Task: estimate the GGA-PBEsol result for WC-type MoN (P-6m2) (+2% uniaxial strain along [1-100]).
Answer: unit-cell parameter a 2.886 angstrom, lattice constant c 2.813 angstrom, volumetric mass density 9.106 g cm⁻³, mean distance to the closest neighbouring atom 2.167 angstrom, d_min(Mo–first shell) 2.167 angstrom and maximum distance from Mo to its first-shell neighbors 2.185 angstrom
Experiment gives unstrained MoN (Bh (WC type), P-6m2) a = 2.86, c = 2.8 Å. Experiment gives unstrained MoN (phase not stated) a density of 9180 kg/m³, or 9.18 g/cm³.

Q: What does r²SCAN give for Rb3Sr (Pm-3m)?
A: The unit-cell parameter a is 6.913 angstrom, the volumetric mass density is 1.729 g cm⁻³ and the mean distance to the closest neighbouring atom is 4.888 angstrom.